DFT results

## zircon-type LuO₄V, copper at the vanadium position, sublattice concentration 1/6
CAM-B3LYP results
calculated gap between filled and empty levels: 4.608 eV

## EuFe2P2 (I4/mmm), (101) surface, 3.5 Å film
PBEsol+U+SOC results
magnetic moment: 2.16 μB per atom

## Ca2IrB (R3m), Ga substituting for B, 1 in 13
HSE06 results
density of states within about 0.4 eV of the Fermi level: 0.431 states/eV per atom

## orthorhombic Cu₂Hf₄LaN₈Y (Amm2, No. 38)
HISS results
calculated band gap: 1.49 eV

## Ca2AuCu3Ge4 (P-4m2), In substituting for Au, 1 in 4
PET-OMat-S (machine-learned potential) results
substitution energy: 0.59 eV

## trigonal CaCl₆RbV (P312, No. 149), neutral interstitial rubidium, cell size N_atoms = 27
PBEsol results
calculated gap between filled and empty levels: 0.000 eV

## MgPSe₃, silicon at the phosphorus position in a sheet, x_Si = 12.5%
r²SCAN+D4 results
remark: doubtful
net spin moment of the cell: 1 μB

## trigonal AuPt₂Sr₆ (101̄1) surface (P3̄1m, No. 162), 9.5 Å thick layer
PET-MAD-S 1.6 (machine-learned potential) results
surface energy: 0.54 J/m²

## tetragonal La₆O₂Sn₃ (101) surface (I4/mmm, No. 139), 9.5 Å thick layer
r²SCAN+D3(BJ) results
surface energy: 0.96 J/m²

## monoclinic AlNaP₂Se₆ (C2, No. 5), freestanding sheet, layer number N = 1
r²SCAN+D3(BJ) results
ionization energy: 6.43 eV

## tetragonal NZr (I4/mmm, No. 139), neutral zirconium vacancy, in-plane strain: +1.6% biaxial, plane: (001), cell size: 32 atoms, μ_Zr at the Zr-rich limit
optB88-vdW results
remark: doubtful: it includes the strain energy of another functional's geometry
formation energy: 3.31 eV

## Ni3Co4Al (P4/mmm)
SOGGA results
density of states within about 0.4 eV of the Fermi level: 1.157 states/eV per atom
spin polarisation near the Fermi level: -61.18 %
largest spin moment on one atom: 1.538 μB

## tetragonal CoIn₂Ni₅ (I4/mmm, No. 139)
r2SCAN results
density of states within about 0.4 eV of the Fermi level: 0.819 states/eV per atom
spin polarisation near the Fermi level: -58.96 %
largest spin moment on one atom: 1.798 μB

## trigonal Cd₃HgS₂Te₂ (112̄0) surface (P3m1, No. 156), 4.4 Å thick layer
AM05 results
calculated band gap: 2.44 eV

## VMo2, (010) film, about 11 Å thick ({110} on the underlying cubic axes)
LDA results
density of states within about 0.2 eV of the Fermi level: 0.886 states/eV per atom

## Cs5AgO2Te (P4/mmm), neutral Ag vacancy, 36-atom cell
r2SCAN results
mean outward shift of the defect site's first shell of neighbours: 0.236 Å
largest shift of a host atom: 0.236 Å

## A15 AuNb₃, indium at the gold position, sublattice concentration 1/8
SG4 results
density of states within about 0.4 eV of the Fermi level: 1.148 states/eV per atom

## orthorhombic F₅FrMnRb (Pmmm, No. 47)
TM results
largest spin moment on one atom: 3.604 μB

## trigonal Co₃MoSi₅ (112̄0) surface (P3m1, No. 156), 7.5 Å thick layer
PBEsol results
remark: doubtful: the k-mesh, or the interpolation on it, may be too coarse
work function: 4.88 eV

## monoclinic GeLa₆S₂Te₃ (C2/m, No. 12)
PBEsol results
formation energy: -1.72 eV per atom

## rhombohedral B₂PSb (112̄0) surface (R3m, No. 160), 6.9 Å thick layer
sX-LDA results
electron affinity: 4.74 eV

## cubic AlCr₆P (Pm3̄, No. 200), copper at the chromium position, sublattice concentration 1/24
PET-OMat-S (machine-learned potential) results
substitution energy: 1.56 eV

## ScAlGe (Cmcm), (010) surface, 9.8 Å film
PBEsol results
surface energy: 1.41 J/m²

## YPt3P (Pm), Se substituting for P, 1 in 6
HSE06 results
substitution energy: 1.86 eV

## monoclinic Co₂Pd₁₂Rh (C2/m, No. 12)
HISS results
remark: doubtful: the cells may be in different spin or electronic states, so their differences needn't come from the stated change
magnetic moment: 0.68 μB per atom

## AlB2As3 (I-4m2), (100) surface, 8.9 Å film
HSE06 results
ionization energy: 4.82 eV

## monoclinic As₂In₄NP (Pm, No. 6)
HSE06 results
calculated gap between filled and empty levels: 0.078 eV

## Sr2Ca2Mg2P2BiSb (Cm)
HSE06 results
mean distance from Sb to its 8 nearest neighbours: 3.204 Å
mean distance from Bi to its 8 nearest neighbours: 3.234 Å

## orthorhombic GaIn₂Mg₃ (010) surface (Cmmm, No. 65), 6.8 Å thick layer
HSEsol results
calculated band gap: 0.00 eV

## monoclinic Mn₂O₈Sn₃ (110) surface (C2/m, No. 12), 10.5 Å thick layer
HSE06 results
surface energy: 1.07 J/m²

## hexagonal HfIr₆Si₄ (P6̄m2, No. 187), neutral hafnium-on-iridium antisite defect (11-fold site), relative to the pure elements, supercell of 33 atoms
r²SCAN+SOC results
remark: doubtful: it includes the strain energy of another functional's geometry
formation energy: 0.05 eV

## MgV5Ru6 (Immm)
r2SCAN results
formation energy: -0.32 eV per atom